First-principles data

r2SCAN with semicore states gives an O atom (bonded to 2 In, 1 Ga and 1 Zn at 1.90 to 2.41 Å) in amorphous In-Ga-Zn oxide (In:Ga:Zn = 2:1:1) (defect-free, quenched sample 2) (remark: such values missed their lab check; a learned potential made the glass) a ¹⁷O quadrupole coupling C_Q (eQV_zz/h) of 3.07 MHz.